DFT results

Hg4Mg2Se5S (space group No. 8) / r2SCAN meta-GGA / average volume per atom 27.8 Å³/atom